{"formula": "Ti impurity at a Σ19 [1-10](331) symmetric tilt GB in fcc Al", "case": "1 solute atom per 0.87 nm²", "xc": "DFT-r2SCAN", "remark": "not checked against measurements; may depend on the cell's size", "free-surface segregation energy from a substitutional site in bulk Al (negative if bound) (solute at its most stable site on either fracture surface) [eV]": -0.13}